Formula & Theory & Remark & Result \\
\hline
amorphous Ge42Se58 & r2SCAN & a learned potential made the glass & static dielectric constant 14.1 \\
a-Si$_{19.4}$Mg$_{13.2}$Al$_{6.2}$O$_{61.2}$ & r2SCAN+rVV10 & a learned potential made the glass & ρ 2.707 g/cm3; Young's modulus E 96.9 GPa; average cation coordination number 4.33; bond length (mean) 1.806 angstrom; energy of formation ΔE$_{f}$ -3.02 eV/atom \\